polar o-phase (Pca21) HfO₂ (001) layer between two grounded Co-terminated CoSi₂ (001) contacts, 8 cation planes thick, fluorite-type CoSi2 strained to fit the film, abrupt single-domain model, polarization counted from cubic fluorite, polarized from bottom to top, with one O moved from the film's outermost layer into the electrode at the top interface, one per 52 Å², neutral cell, planes counted from the interface that the polarization points away from by r²SCAN+rVV10 (remark: not checked against measurements; the electrode is strained by up to 5.6%) → layer-resolved defect-induced band shift vs. E_F (cation layer 7) -0.11 eV, layer-resolved defect-induced band shift vs. E_F (cation layer 8) 0.03 eV
(001)-oriented polar orthorhombic ZrO₂ (space group Pca2_1) between short-circuited (110)-oriented iridium electrodes, 8 cation planes thick, fcc Ir strained to fit the film, abrupt single-domain model, polarization counted from cubic fluorite, polarized from bottom to top, with one O moved from the film's outermost layer into the electrode at the bottom interface, one per 80 Å², neutral cell, planes counted from the interface that the polarization points away from by r²SCAN+rVV10 (remark: not checked against measurements) → layer-resolved defect-induced band shift vs. E_F (cation layer 7) -0.01 eV, layer-resolved defect-induced band shift vs. E_F (cation layer 8) 0.01 eV